Within RPBE//rev-vdW-DF2, CCCHCC adsorbed on the Ru (10-11) facet (remark: the same calculation in rev-vdW-DF2 missed its lab check) is found to have a formation energy w.r.t. CH4(g) + H2(g) of 7.04 eV.
Within optB88-vdW//rev-vdW-DF2, an adsorbed hydrogen atom on an iridium (111) surface already bearing 3.1 acetylacetonate groups per square nanometer (1.61 nm² cell, acac: acetylacetonate) (remark: the same calculation in rev-vdW-DF2 missed its lab check on clean surfaces; the layer rearranges into a lower form than its reference; the search may have missed a lower arrangement of the layer) is found to have a H2(g)-referenced formation energy of -0.31 eV.
Within rev-vdW-DF2, NH adspecies on the Si termination of Mo5Si3(110) (remark: this method missed its lab check) is found to have a formation energy w.r.t. NH3(g) + H2(g) of -0.91 eV.
Within DFT (r2SCAN), substitutional F on the O site in amorphous In-Ga-O (In:Ga = 3:1) (O site, original bond lengths 1.93 Å (Ga) and 2.14, 2.16, 2.27 Å (In), Fermi energy at the CBM, relative to ½F2 and ½O2) (remark: a learned potential made the glass; not checked against measurements; one site in one model; in a larger cell the conduction band may take its electrons) is found to have an E_f (q = -1) of 1.78 eV.
Within RPBE//rev-vdW-DF2, Ni(CO)3 adsorbed on Ni-terminated δ-Ni2Si(100) (axes b < a < c) (remark: the same calculation in rev-vdW-DF2 missed its lab check) is found to have a formation energy (reference phases: Ni(s), CH4(g), H2O(g), H2(g)) of 4.37 eV.
Rh(CH2CCH2)(CO)2 adsorbed on Si-terminated MnP-type RhSi(011) (axes b < a < c) was studied in r2SCAN+rVV10//rev-vdW-DF2 (remark: the same calculation in rev-vdW-DF2 missed its lab check), where its formation energy (reference phases: Rh(s), CH4(g), H2O(g), H2(g)) equals 5.65 eV.
interstitial O near the interface of HfO2/SiO2 on Si(001) (0.6 Å into the Si from interface 1, the upper (001) face of Si against SiO2, bonded to 2 Si at charge 0, bonded to 2 Si at charge -2, Fermi level at the VBM of Si, against O2 molecules) was studied in DFT (r2SCAN) (remark: one site in one model; not converged with the cell's size; not checked against measurements), where its E_f (q = 0) equals -4.58 eV.
Within DD-PBE0, F on O's site in amorphous In-Zn oxide (In:Zn = 1:5) (at an O site originally bonded to Zn at 1.94 Å, Zn at 1.94 Å, Zn at 1.96 Å, Zn at 1.96 Å, Fermi level at the conduction band minimum, against ½F2 and ½O2) (remark: a learned potential made the glass; not checked against measurements; one site in one model; includes a lasting rearrangement of the glass) is found to have an E_f (q = +1) of -0.49 eV and an E_f (q = -1) of 0.29 eV.
Within optB88-vdW//rev-vdW-DF2, CCCCO adsorbed on Mo(110) (remark: the same calculation in rev-vdW-DF2 missed its lab check) is found to have a reaction energy to form it from the gases CH4, H2O and H2 of 4.53 eV.
Within hybrid DFT (HSE06), interstitial Cl in amorphous In-Ga-Zn oxide (In:Ga:Zn = 2:3:1) (at a site where it rests at charge -1 as a chloride ion, with Cl bonded to Zn at 2.39 Å, In at 2.92 Å, Fermi level at the conduction band minimum, against ½Cl2) (remark: a learned potential made the glass; not checked against measurements; one site in one model) is found to have an E_f (q = -1) of -1.21 eV.
Within hybrid DFT (HSE06), an O vacancy near the interface of monoclinic HfO2(001) on amorphous SiO2 (5.9 Å into the monoclinic HfO2 from interface 2, at a site bonded to 3 Hf, Fermi level at the VBM of monoclinic HfO2, against O2 molecules) (remark: one site in one model; not checked against measurements) is found to have an E_f (q = +2) of -1.49 eV, an E_f (q = +1) of 2.30 eV, an E_f (q = 0) of 6.48 eV, an E_f (q = -1) of 11.88 eV and an E_f (q = -2) of 17.44 eV.
interstitial F in amorphous In-Ga oxide (In:Ga = 1:1) (at a site where it rests at charge -1 as a fluoride ion, with F bonded to In at 2.21 Å, In at 2.32 Å, In at 2.39 Å, Fermi level at the conduction band minimum, against ½F2) was studied in HSE06 (relaxed in HSE06) (remark: a learned potential made the glass; not checked against measurements; one site in one model), where its E_f (q = -1) equals -3.09 eV.
cyclo[CH2CH2CH2CH2CH2CH] adsorbed on Si-terminated tetragonal WSi2(112) was studied in optB88-vdW//rev-vdW-DF2 (remark: the same calculation in rev-vdW-DF2 missed its lab check), where its formation energy w.r.t. CH4(g) + H2(g) equals 3.00 eV.
Within optB88-vdW//rev-vdW-DF2, SiHF2 adspecies on the Si termination of NbSi2(10-12) (remark: the same calculation in rev-vdW-DF2 missed its lab check) is found to have a reaction energy to form it from the gases HF, SiH4 and H2 of -3.18 eV.
Within rev-vdW-DF2, [CH3][N]1[Si]2[N]([CH3])[C]12[CH3] adsorbed on Co(0001) (remark: this method missed its lab check) is found to have a reaction energy of formation from gaseous CH4, NH3, SiH4 and H2 of 2.26 eV.
Ti(CH3NCH2) adsorbed on an aluminum-terminated γ-TiAl(110) slab was studied in RPBE//rev-vdW-DF2 (remark: the same calculation in rev-vdW-DF2 missed its lab check), where its formation energy (reference phases: Ti(s), CH4(g), NH3(g), H2(g)) equals 2.04 eV.